1. C22H32N8O10PtS4 (P-1, triclinic): r²SCAN+rVV10 cohesive energy with spin-orbit coupling 4.61 eV/atom
2. Ca2MgIr3 (P63/mmc): DFT-r2SCAN cohesive energy with spin-orbit coupling 4.64 eV/atom
3. C10H7O5W (P-1, triclinic): r²SCAN+rVV10 cohesive energy with spin-orbit coupling 5.40 eV/atom
4. Na3IrO4 (Cmmm): DFT-r2SCAN cohesive energy with spin-orbit coupling 4.08 eV/atom
5. OsSi2 (Cmce, orthorhombic): DFT-r2SCAN cohesive energy with spin-orbit coupling 6.16 eV/atom
6. Na2WO2F4 (Pbcn): DFT-r2SCAN cohesive energy with spin-orbit coupling 4.94 eV/atom
7. Hf2ON2 (P1, triclinic): DFT-r2SCAN cohesive energy with spin-orbit coupling 7.35 eV/atom
8. ZrHf2Mg3N6 (C2/m, monoclinic): DFT-r2SCAN cohesive energy with spin-orbit coupling 5.93 eV/atom
9. AlIrTaLi (F-43m, cubic): DFT-r2SCAN cohesive energy with spin-orbit coupling 5.53 eV/atom
10. WLa3O6Cl3 (P63/m, hexagonal): DFT-r2SCAN cohesive energy with spin-orbit coupling 6.29 eV/atom
11. TaLiO2F2 (P21/c, monoclinic): DFT-r2SCAN cohesive energy with spin-orbit coupling 5.99 eV/atom
12. C8H16CuN8Pt (P-1, triclinic): r²SCAN+rVV10 cohesive energy with spin-orbit coupling 4.42 eV/atom
13. TaLi3O4 (Pmn21, orthorhombic): DFT-r2SCAN cohesive energy with spin-orbit coupling 5.62 eV/atom
14. TaLa2KO6 (C2/m, monoclinic): DFT-r2SCAN cohesive energy with spin-orbit coupling 6.66 eV/atom
15. TaNaKCl6 (P-31c, trigonal): r²SCAN+rVV10 cohesive energy with spin-orbit coupling 3.82 eV/atom
16. OsTiLaO6 (P312, trigonal): DFT-r2SCAN cohesive energy with spin-orbit coupling 6.35 eV/atom
17. OsRb2O2F4 (C2/m, monoclinic): DFT-r2SCAN cohesive energy with spin-orbit coupling 4.30 eV/atom
18. Ta3CrCa3N8 (R-3m, rhombohedral): DFT-r2SCAN cohesive energy with spin-orbit coupling 6.01 eV/atom
19. Li3Ca2PtO6 (C2/m): DFT-r2SCAN cohesive energy with spin-orbit coupling 4.64 eV/atom
20. C28H22Cl4N2Pt (P-1, triclinic): r²SCAN+rVV10 cohesive energy with spin-orbit coupling 5.08 eV/atom
21. Y3OsO7 (C2221): DFT-r2SCAN cohesive energy with spin-orbit coupling 6.69 eV/atom
22. IrScCl6 (C2, monoclinic): r²SCAN+rVV10 cohesive energy with spin-orbit coupling 3.97 eV/atom
23. HfZnLi2O4 (I-4m2, tetragonal): DFT-r2SCAN cohesive energy with spin-orbit coupling 5.37 eV/atom
24. PtMgY4 (F-43m, cubic): DFT-r2SCAN cohesive energy with spin-orbit coupling 4.41 eV/atom